We ran PBEsol on r2SCAN+rVV10 geometries on Li-site Nb at the (11-20) 180° domain boundary in R3c LiTaO3 (the Y wall, charge +4, defect at (0.25, 0.25, 0.25) of the non-polar parent's rhombohedral cell, one defect per 81 Å² of wall) (remark: not checked against measurements) and found that its energy barrier for moving the defect-free domain wall over the same wall area is 0.105 eV.

We ran r²SCAN on Si3N4 (P6_3/m, #176) (β-Si3N4-type structure, in tension along [10-11], other stresses relaxed) and found that its Young's modulus E in the linear elastic regime is 332 GPa.

When the niobium boride Nb2B3 (Cmcm, #63) is calculated with rev-vdW-DF2, the average volume per atom is 10 Å³ per atom.

When an In atom (bonded to 5 O; to 6 O without the defect; 2.65 Å from the defect) at an O vacancy holding one H (charge -1; as H on metal; the missing O was bonded to 2 In and 1 Ga; nearest metals Ga at 1.7 Å, In at 2.6 Å, Ga at 3.2 Å, Zn at 3.3 Å and In at 3.5 Å) in low-density a-InGaZnO4 (ρ = 4.75 g/cm³) is calculated with HSE06 on r2SCAN geometries (remark: such values missed their lab check, which had only other elements; a learned potential made the glass; it may ionize in a larger cell; metals trap two of the electrons, and in HSE06 such forms are almost never as stable as charge +1), the ¹¹⁵In NQCC (C_Q) is 359 MHz.